compound & space group & system & functional & remark & hafnium-177 hyperfine interaction tensor eigenvalue closest to zero [MHz] & principal component of A(¹⁷⁷Hf) with the second-largest magnitude [MHz] & largest-magnitude principal value of the ¹⁷⁷Hf hyperfine tensor [MHz] \\
\hline
monoclinic HfO2 & P21/c & N on O's site next to Si on Hf's site, charge 0, spin 1/2, on the O site with 4 Hf at a mean 2.20 Å, about C1 symmetry, nucleus: Hf with 6 O at 2.03 to 2.23 Å and 1 N at 2.44 Å, 2.44 Å from the atom with the most spin & DFT-HSE06 & this charge is never the stable one; the isotropic part lacks core polarization & -3.07 & -3.72 & 4.58 \\